Formula, System, Theory, Remark, Result
α-cristobalite SiO2(101) with 4.9 single silanols per nm², "reaction O-Sn(NMe2)3* + H2S → O-Sn(NMe2)2(SH)* + HNMe2 (co-reactant's ligand exchange; following O-H* + Sn(NMe2)4 → O-Sn(NMe2)3* + HNMe2; the grafted Sn is bonded to one O of the surface), 1.63 nm² cell", RPBE//r2SCAN+rVV10, r2SCAN+rVV10 missed its lab check on barriers, "activation barrier (largest rise from a minimum to a saddle) 0.30 eV; transition-state energy (relative to the separated reactants) 0.21 eV; reverse barrier (largest rise from a minimum to a saddle) 0.20 eV; overall barrier (largest rise from any state to a later one, desorption included) 0.35 eV"
(0001) surface of β-Si₃N₄ terminated by NH₂ (6.0 nm⁻²) and NH (6.0 nm⁻²), "etch step (*N)2(*NH)Si(OH) + HF(g) + H2O(g) → (*N)2(*NH)SiF + H2O(g) + H2O(g) (HF replacing OH, with H2O as the proton's relay), cell area 1.50 nm²", rev-vdW-DF2//r2SCAN+rVV10, r2SCAN+rVV10 missed its lab check on barriers; a higher saddle may lie on the way, activation barrier (from the adsorbed state) 1.63 eV; transition-state energy (relative to the separated reactants) 0.35 eV; reverse barrier (from the adsorbed products) 1.51 eV
"Ge(111), with one H on each top Ge atom", "etch step (*Ge)GeF3 + HF(g) + HF(g) → *GeH + GeF4(g) + HF(g) (HF breaking the last Ge-Ge back bond, with a second HF as the proton's relay; once the site has reacted with 2 HF), 1.25 nm² cell", HSE06-D3(BJ)//r2SCAN+rVV10 with a ωB97M-V cluster correction, r2SCAN+rVV10 missed its lab check on barriers; other bonds change too, activation barrier (from the adsorbed state) 2.48 eV; transition-state energy (relative to the separated reactants) 1.67 eV
unpassivated Si(111)-2×2 surface with silicon adatoms, "reaction Si2Cl6(g) → Si2Cl5* + Cl* (dissociative adsorption; Si2Cl5 goes to the Si rest atom and Cl to the Si adatom) at an adatom and the nearest rest atom (bare Si and bare Si), 1.54 nm² supercell", rev-vdW-DF2//r2SCAN+rVV10, r2SCAN+rVV10 missed its lab check on barriers, activation barrier (from the adsorbed state) 0.17 eV; transition-state energy (relative to the separated reactants) -0.35 eV; reverse barrier 1.95 eV; overall barrier (largest rise from any state to a later one) 0.17 eV
hydroxylated anatase TiO₂(001) (4.7 terminal OH nm⁻²), "reaction OH* + HCOOH → O2CH* + H2O (surface group's replacement), 1.28 nm² supercell", ωB97M-V//r2SCAN+rVV10, not checked against measurements; a higher saddle may lie on the way; the saddle covers only a later part of the step, "activation barrier (from the adsorbed state) 0.17 eV; transition-state energy (relative to the separated reactants) -0.61 eV; overall barrier (largest rise from any state to a later one, desorption included) 0.72 eV"
"otherwise clean Si(001)-2×1, with its top layer of Ge", "reaction SiHCl* → SiCl* + H* (decomposition of an adsorbed fragment; the group's H moves to a surface Ge atom that is two bonds from its site) bridging the two atoms of one dimer (Ge and Ge), 2.36 nm² cell", HSE06-D3(BJ)//r2SCAN+rVV10, r2SCAN+rVV10 missed its lab check on barriers, activation barrier 1.25 eV; reverse barrier 0.89 eV
"fluorinated monoclinic HfO2(-111), with 18.3 F per nm²", "ligand transfer F* + SnCl2 → Cl* + SnFCl, which hands Cl to a top Hf atom (originally bonded to 5 F and 3 O), 1.31 nm² cell", HSE06-D3(BJ)//r2SCAN+rVV10, "r2SCAN+rVV10 missed its lab check on barriers; a lower path may exist; the barrier may be largely the molecule's release from another site; the products lie above the transition state; the saddle covers only part of the step; the starting site has a lower form; the surface is metastable, as it has a lower form", activation barrier (from the adsorbed state) 0.91 eV; transition-state energy (relative to the separated reactants) -0.37 eV
bare (10-10) surface of wurtzite ZnO, "ligand transfer O* + PF5 → O-PF4* + F*, which hands F to a top Zn atom (originally bonded to 3 O), 1.34 nm² supercell", HSE06-D3(BJ)//r2SCAN+rVV10, not checked against measurements, activation barrier (from the adsorbed state) 0.53 eV; transition-state energy (relative to the separated reactants) -1.45 eV; reverse barrier 0.38 eV